First-principles data

Task: estimate the r²SCAN on r²SCAN+rVV10 geometries result for reacted N,N'-diisopropyl-N'',N''-dimethylguanidine (turned into C9H22N3 (with H from the slab, with no bond to the surface)) on α-cristobalite SiO2(101) with 4.9 single silanols per nm² (coverage 0.61 per nm²) (remark: other products may be lower).
Answer: ΔVL on adsorption with respect to the adsorbate-free substrate -1.15 eV